When MnTa$_{2}$NbS$_{8}$ (manganese tantalum niobium sulfide) (Pmm2) is calculated with r2SCAN+rVV10, the d ln M/d ln V is 0.76 and the modulus of hydrostatic compression is 38.0 GPa. When Co2AgZn9 (P4/mmm) is calculated with r2SCAN, the d ln M/d ln V is 1.46 and the modulus of hydrostatic compression is 113 GPa. We ran r2SCAN on intermetallic Ni$_{2}$Pd$_{8}$Ag (C2/m) and found that its d ln M/d ln V is 0.33 and its modulus of hydrostatic compression is 168 GPa. When intermetallic CaCr$_{2}$Al$_{10}$ (P4/nmm) is calculated with r2SCAN, the d ln M/d ln V is 1.79 and the modulus of hydrostatic compression is 83.2 GPa. We ran r2SCAN on NiCo$_{5}$S$_{8}$ (nickel cobalt sulfide) (F$\bar{4}$3m) and found that its d ln M/d ln V is 3.12 and its modulus of hydrostatic compression is 107 GPa. When YB (Pnma) is calculated with r2SCAN, the d ln M/d ln V is -0.24 and the modulus of hydrostatic compression is 83.5 GPa. We ran r2SCAN on Mn$_{7}$SnN$_{2}$ (manganese tin nitride) (P4/mmm) and found that its d ln M/d ln V is 0.74 and its modulus of hydrostatic compression is 104 GPa. We ran r2SCAN on intermetallic Nb$_{5}$Mn (P4/mmm) and found that its d ln M/d ln V is 2.76 and its modulus of hydrostatic compression is 143 GPa. We ran r2SCAN on FeAl$_{2}$B$_{2}$ (iron aluminum boride) (P4/mbm) and found that its d ln M/d ln V is 7.01 and its modulus of hydrostatic compression is 194 GPa. We ran r2SCAN on HfFeNiAl (F-43m) and found that its d ln M/d ln V is 2.38 and its modulus of hydrostatic compression is 156 GPa. We ran r2SCAN on Y$_{3}$ScSi$_{2}$ (yttrium scandium silicide) (Immm) and found that its d ln M/d ln V is 1.40 and its modulus of hydrostatic compression is 70.8 GPa. We ran r2SCAN on intermetallic Sc$_{3}$FeRu$_{4}$ (P4/mmm) and found that its d ln M/d ln V is 0.98 and its modulus of hydrostatic compression is 163 GPa. When ScFeCo2C (P4/mmm) is calculated with r2SCAN, the d ln M/d ln V is 2.53 and the modulus of hydrostatic compression is 166 GPa. We ran r2SCAN on Mn$_{4}$NiAuN$_{2}$ (manganese nickel gold nitride) (P$\bar{6}$m2) and found that its d ln M/d ln V is 0.61 and its modulus of hydrostatic compression is 142 GPa. When Y2RuGeSi (C2/m) is calculated with r2SCAN, the d ln M/d ln V is -1.32 and the modulus of hydrostatic compression is 104 GPa. When intermetallic Sc$_{4}$TiAu$_{5}$ (P4/mmm) is calculated with r2SCAN, the d ln M/d ln V is 0.82 and the modulus of hydrostatic compression is 120 GPa. When Ti$_{3}$VC$_{3}$ (titanium vanadium carbide) (Cmcm) is calculated with r2SCAN, the d ln M/d ln V is 3.26 and the modulus of hydrostatic compression is 213 GPa. We ran r2SCAN on Nb2V4Mo3 (C2/m) and found that its d ln M/d ln V is 13.7 and its modulus of hydrostatic compression is 194 GPa. When intermetallic Ca$_{3}$La$_{2}$Pd$_{2}$ (C2/m) is calculated with r2SCAN, the d ln M/d ln V is 0.24 and the modulus of hydrostatic compression is 29.1 GPa. We ran r2SCAN on FeAlGe (iron aluminum germanide) (P4$_{2}$/mmc) and found that its d ln M/d ln V is 2.25 and its modulus of hydrostatic compression is 103 GPa. When V$_{3}$Ag$_{2}$SeS$_{6}$ (Amm2) is calculated with r2SCAN, the d ln M/d ln V is 5.72 and the modulus of hydrostatic compression is 64.9 GPa. When CoTi$_{4}$S$_{8}$ (cobalt titanium sulfide) (C2/m) is calculated with r2SCAN, the d ln M/d ln V is 2.42 and the modulus of hydrostatic compression is 61.8 GPa. When intermetallic CePtIn (P$\bar{6}$2m) is calculated with r2SCAN, the d ln M/d ln V is 1.95 and the modulus of hydrostatic compression is 91.1 GPa. We ran r2SCAN+U on Ca$_{2}$NiO$_{4}$ (calcium nickel oxide) (I4/mmm) and found that its d ln M/d ln V is 3.00 and its modulus of hydrostatic compression is 134 GPa.